At the r²SCAN level, Fe4CuAl8 (I4/mmm) shows a net magnetization of 0.0 μB/atom.